1. CdPb3Ta4O14 (space group #166): MACE-MPA-0+D3(BJ) (machine-learned potential) E_f -2.47 eV/atom
2. ordered Sn0.75Ge0.25Te (space group #38): revTPSS (remark: doubtful: it includes the strain energy of another functional's geometry) E_f -0.19 eV/atom
3. Rb2TiBrCl5 (space group I4mm): r2SCAN meta-GGA E_f -2.06 eV/atom
4. ordered Ba0.8Ca0.2F2 (space group #87): DFT-LDA (remark: doubtful: it includes the strain energy of another functional's geometry) E_f -4.24 eV/atom
5. Cr2Cu2SbS6 (space group #12): DFT (PBEsol) E_f -0.40 eV/atom
6. MoCoGa (space group #216): r2SCAN+rVV10 E_f -0.09 eV/atom
7. Ca4CoNiO6 (space group C2/m): DFT (PBEsol) E_f -2.35 eV/atom
8. Si8CGe7 (space group #6): DFT (PBEsol) E_f 0.13 eV/atom